Computed values

HSE06@PBE gives ZnSnS2 in Pm a calculated minimum direct energy gap of 1.875 eV.